Computed values

HfGeTi2Se8 (No. 25) by r2SCAN+rVV10 -> density of electronic states g(E) within roughly 0.4 eV on either side of the Fermi level 0.219 states/eV per atom
TaSi5C6 (P3m1), +1% biaxial strain in the (0001) plane by r2SCAN+rVV10 -> density of electronic states g(E) within roughly 0.4 eV on either side of the Fermi level 0.151 states/eV per atom